| formula | space group | method | result |
|---|---|---|---|
| Fe₅Ga₂Si | I4/mmm, No. 139 | r2SCAN | bare plasma frequency ωpl 3.15 eV; Fermi-surface rms average of vF 2.88 ×10⁵ m/s; product of resistivity and mean free path 15.5 ×10⁻¹⁶ Ω m²; minimum plasma frequency 2.69 eV; ωp,max 3.35 eV; ρ0λ along the best axis 14.2 ×10⁻¹⁶ Ω m² |
| Rh₂CuZn | P4/mmm, No. 123 | r2SCAN | bare plasma frequency ωpl 6.03 eV; Fermi-surface rms average of vF 4.90 ×10⁵ m/s; product of resistivity and mean free path 7.59 ×10⁻¹⁶ Ω m²; minimum plasma frequency 5.89 eV; ωp,max 6.29 eV; ρ0λ along the best axis 7.16 ×10⁻¹⁶ Ω m² |
| Ca₃Tl₂Pb | Cmmm, No. 65 | r2SCAN | bare plasma frequency ωpl 5.29 eV; Fermi-surface rms average of vF 8.21 ×10⁵ m/s; product of resistivity and mean free path 15.5 ×10⁻¹⁶ Ω m²; minimum plasma frequency 4.71 eV; ωp,max 6.23 eV; ρ0λ along the best axis 12.7 ×10⁻¹⁶ Ω m² |
| SrIr₂PdGa₄ | R3̄m, No. 166 | r2SCAN | bare plasma frequency ωpl 4.70 eV; Fermi-surface rms average of vF 6.55 ×10⁵ m/s; product of resistivity and mean free path 16.9 ×10⁻¹⁶ Ω m²; minimum plasma frequency 2.01 eV; ωp,max 5.58 eV; ρ0λ along the best axis 12.7 ×10⁻¹⁶ Ω m² |
| Ca₄NiSn₈ | Pmm2, No. 25 | r2SCAN | bare plasma frequency ωpl 4.15 eV; Fermi-surface rms average of vF 6.08 ×10⁵ m/s; product of resistivity and mean free path 18.8 ×10⁻¹⁶ Ω m²; minimum plasma frequency 2.69 eV; ωp,max 5.12 eV; ρ0λ along the best axis 12.8 ×10⁻¹⁶ Ω m² |
| Pd₅BiSe₂ | I4/mmm, No. 139 | r²SCAN+rVV10 | bare plasma frequency ωpl 4.37 eV; Fermi-surface rms average of vF 5.42 ×10⁵ m/s; product of resistivity and mean free path 14.2 ×10⁻¹⁶ Ω m²; minimum plasma frequency 2.50 eV; ωp,max 5.06 eV; ρ0λ along the best axis 10.6 ×10⁻¹⁶ Ω m² |
| MgAg2Zn3 | Fmmm | r2SCAN | bare plasma frequency ωpl 6.91 eV; Fermi-surface rms average of vF 12.0 ×10⁵ m/s; product of resistivity and mean free path 13.0 ×10⁻¹⁶ Ω m²; minimum plasma frequency 6.09 eV; ωp,max 7.32 eV; ρ0λ along the best axis 11.8 ×10⁻¹⁶ Ω m² |
| Cr3RhTe8 | R-3m | r²SCAN+rVV10 | bare plasma frequency ωpl 3.30 eV; Fermi-surface rms average of vF 5.06 ×10⁵ m/s; product of resistivity and mean free path 24.2 ×10⁻¹⁶ Ω m²; minimum plasma frequency 2.53 eV; ωp,max 3.62 eV; ρ0λ along the best axis 19.8 ×10⁻¹⁶ Ω m² |
| Li₂SrAg₂Sb₂ | R3̄m, No. 166 | r2SCAN | bare plasma frequency ωpl 1.24 eV; Fermi-surface rms average of vF 4.11 ×10⁵ m/s; product of resistivity and mean free path 144 ×10⁻¹⁶ Ω m²; minimum plasma frequency 1.01 eV; ωp,max 1.34 eV; ρ0λ along the best axis 130 ×10⁻¹⁶ Ω m² |
| Sr₆AgSi₂ | Immm, No. 71 | r2SCAN | bare plasma frequency ωpl 1.57 eV; Fermi-surface rms average of vF 3.23 ×10⁵ m/s; product of resistivity and mean free path 69.6 ×10⁻¹⁶ Ω m²; minimum plasma frequency 1.25 eV; ωp,max 1.98 eV; ρ0λ along the best axis 51.6 ×10⁻¹⁶ Ω m² |
| Zr₆CoRh₂ | Amm2, No. 38 | r2SCAN | bare plasma frequency ωpl 2.56 eV; Fermi-surface rms average of vF 2.48 ×10⁵ m/s; product of resistivity and mean free path 20.4 ×10⁻¹⁶ Ω m²; minimum plasma frequency 1.69 eV; ωp,max 3.51 eV; ρ0λ along the best axis 12.1 ×10⁻¹⁶ Ω m² |
| La12Rh6Sn | Im-3 | r2SCAN | bare plasma frequency ωpl 2.05 eV; Fermi-surface rms average of vF 2.69 ×10⁵ m/s; product of resistivity and mean free path 33.1 ×10⁻¹⁶ Ω m² |